Task: estimate the DFT-HSE06 result for Ir2Sn2SeS (P-1) (4 + 4 superlattice).
Answer: mean electron mass 2.43 electron masses